hexagonal wurtzite-phase CdSe, space group P6₃mc (No. 186), with Br on 6.25% of the Se sites (1.1×10^21 cm^-3), ordered doping with neutral centers, lattice parameters constrained to undoped r2SCAN+rVV10 values, excluding spin-orbit coupling; HSE06 on r2SCAN geometries (remark: this method missed its lab check); ΔEBM (pristine host, rigid-band model, equal electron density): 1.606 eV; optical mass for the same number of electrons added to the frozen bands of the undoped host: 0.443 m₀; unscreened plasma energy of the undoped host in the rigid-band approximation at the same electron concentration: 1.85 eV
Pmc2₁ MgZnO2 with an Mo-for-Zn substitution level of 3.12% (6.6×10²⁰ cm⁻³), ordered alloy, periodic array of neutral dopants, at the undoped r2SCAN lattice, site symmetry 1, no spin-orbit coupling; r²SCAN (remark: the same calculation in HSE06 missed its lab check; another form is close in energy, and other methods may prefer it); ΔEBM (pristine host, rigid-band model, equal electron density): 0.760 eV; optical mass for the same number of electrons added to the frozen bands of the undoped host: 0.439 m₀; unscreened plasma energy of the undoped host in the rigid-band approximation at the same electron concentration: 1.44 eV
Zn2SnO4 (P4122) with 3.12% of the O sites occupied by H (1.5×10²¹ cm⁻³), q = 0 dopants repeated periodically, site bonded to 3 Zn and 1 Sn, r2SCAN lattice constants of the undoped host, site point group 1, spin-orbit omitted; r²SCAN (remark: the same calculation in HSE06 missed its lab check); ΔEBM (pristine host, rigid-band model, equal electron density): 1.375 eV; optical mass for the same number of electrons added to the frozen bands of the undoped host: 0.471 m₀; unscreened plasma energy of the undoped host in the rigid-band approximation at the same electron concentration: 2.13 eV
Si-doped MgZnO2 (Pmc2₁), 6.25% Si_Zn, 1.3×10²¹ cm⁻³, ordered alloy supercell, periodic charge-neutral doping, pristine r2SCAN lattice constants, SOC not included; r²SCAN (remark: the same calculation in HSE06 missed its lab check); ΔEBM (pristine host, rigid-band model, equal electron density): 1.588 eV; optical mass for the same number of electrons added to the frozen bands of the undoped host: 0.601 m₀; unscreened plasma energy of the undoped host in the rigid-band approximation at the same electron concentration: 2.46 eV
γ-InSe:Cd (R3m) with 3.12% of In replaced by Cd (5.3 × 10^20 cm^-3), bulk van der Waals crystal, ordered neutral dopants on the site next to 3 Se and 1 In in the layer's lower half along z, lattice fixed at undoped-host r2SCAN+rVV10 values, 3m site, without spin-orbit coupling; TASK on r2SCAN+rVV10 geometries (remark: the same calculation in HSE06 missed its lab check; another form is close in energy, and other methods may prefer it); optical band gap widening: 0.559 eV; optical effective mass of holes m*_opt: 0.592 m₀; unscreened plasma energy ħω_p: 1.11 eV
ZnO (hexagonal, P63mc) with 6.25% Ti occupancy on the Zn site (2.6×10²¹ cm⁻³), periodic charge-neutral dopants, lattice of the undoped crystal from r2SCAN, site point group m, no spin-orbit coupling; HSE06 on r2SCAN geometries (remark: this method missed its lab check; another form is close in energy, and other methods may prefer it); ΔEBM (pristine host, rigid-band model, equal electron density): 1.999 eV; optical mass for the same number of electrons added to the frozen bands of the undoped host: 0.550 m₀; unscreened plasma energy of the undoped host in the rigid-band approximation at the same electron concentration: 2.57 eV
cubic ZnS (F-43m) with Al on 6.25% of the Zn sites (1.6×10²¹ cm⁻³), periodic array of neutral dopants, at the undoped r2SCAN lattice, no spin-orbit coupling; LAK on r2SCAN geometries (remark: the same calculation in HSE06 missed its lab check; the sampled k-points may miss some valleys); absorption-edge upshift ΔE (undoped host + jellium, same electron concentration n): 1.224 eV; optical effective mass of the undoped host with the same number of electrons added in a jellium background: 0.520 m₀; bare plasma energy of the jellium-doped host at the same electron density: 2.06 eV
Cd-doped InSb (F-43m, 4.5×10²⁰ cm⁻³, 3.12% of In sites substituted), ordered doping with neutral centers, lattice parameters constrained to undoped r2SCAN+rVV10 values, excluding spin-orbit coupling; HSE06 on r2SCAN geometries (remark: this method missed its lab check); optical band gap widening: 0.391 eV; optical effective mass of holes m*_opt: 0.369 m₀; unscreened plasma energy ħω_p: 1.30 eV
C-doped GaSb (F-43m, 2.7×10²⁰ cm⁻³, 1.56% of Sb sites substituted), ordered doping with neutral centers, lattice parameters constrained to undoped r2SCAN+rVV10 values, excluding spin-orbit coupling; r²SCAN (remark: the same calculation in HSE06 missed its lab check); ΔEBM (pristine host, rigid-band model, equal hole density): 0.307 eV; optical effective mass m*_opt (undoped host, rigid bands, same hole concentration): 0.304 m₀; unscreened plasma energy Ep for an equal density of holes in the frozen band structure of the undoped crystal: 1.12 eV
Cl-doped MgZnO2 (Pmc2₁), 3.12% Cl_O, 1.3×10²¹ cm⁻³, ordered alloy, periodic array of neutral dopants, site beside 2 Mg and 2 Zn, at the undoped r2SCAN lattice, site symmetry m, no spin-orbit coupling; r²SCAN (remark: the same calculation in HSE06 missed its lab check; another form is close in energy, and other methods may prefer it); ΔEBM (pristine host, rigid-band model, equal electron density): 1.109 eV; optical mass for the same number of electrons added to the frozen bands of the undoped host: 0.506 m₀; unscreened plasma energy of the undoped host in the rigid-band approximation at the same electron concentration: 1.90 eV
ZnSe (F-43m) with Li on 3.12% of the Zn sites (6.9×10²⁰ cm⁻³), periodic array of neutral dopants, at the undoped r2SCAN lattice, no spin-orbit coupling; r²SCAN (remark: the same calculation in HSE06 missed its lab check); optical band gap widening: 0.326 eV; optical effective mass of holes m*_opt: 0.719 m₀; unscreened plasma energy ħω_p: 1.15 eV
R3m InGaZnO4 with W substituted for 6.25% of the Ga atoms (7.7×10²⁰ cm⁻³), Ga and Zn on distinct layers, neutral supercell dopants, host r2SCAN lattice constants, 3m site symmetry, SOC neglected; LAK on r2SCAN geometries (remark: the same calculation in HSE06 missed its lab check; another form is close in energy, and other methods may prefer it); ΔEBM (pristine host, rigid-band model, equal electron density): 0.979 eV; optical mass for the same number of electrons added to the frozen bands of the undoped host: 0.394 m₀; unscreened plasma energy of the undoped host in the rigid-band approximation at the same electron concentration: 1.64 eV